Q: What does DFT-HSE06 give for the Pt-In compound PtIn₅ in P2₁/m?
A: The theoretical electronic band gap is 0.0 eV.

Q: What does DFT-HSE06 give for the (111) surface plane of magnesium gallium nitride (Mg₆Ga₂N) in Fm3̄m (19.8 Å film)?
A: The work function is 3.9 eV.

Q: What does DFT-r2SCAN give for plutonium iridium silicide (PuIr₂Si₂) in P4/nmm (remark: not the ground state)?
A: The D(E) averaged from about 0.2 eV below to about 0.2 eV above EF is 0.726 states/eV per atom, the spin polarization near the Fermi level is 33.30 % and the maximum local spin moment is 4.832 μB.

Q: What does DFT-PBEsol give for Mg2CuAs2O8 in P-1?
A: The magnetic moment is 0.1 μB per atom.